Simulation summary

At the r2SCAN ΔSCF on r2SCAN+rVV10 geometries level, a surface Ru atom (bonded to H and 9 Ru; level with the adsorbate-free surface's top heavy atom) beside intact adsorbed SiH3(NiPr2) on clean Ru(0001) (coverage 0.99 per nm²) (remark: its lab check passed, but had no case like this; at best metastable, as a reacted form is lower) shows a core-level Ru 3d5/2 binding energy (from the Fermi level, calibrated to one measured line) of 279.67 eV, a core-level Ru 3d5/2 binding-energy shift (relative to the substrate's own line) of -0.32 eV, an initial-state part of the Ru 3d5/2 shift (relative to the substrate's own line) of -0.28 eV and a final-state (screening) part of the Ru 3d5/2 shift (relative to the substrate's own line) of -0.04 eV.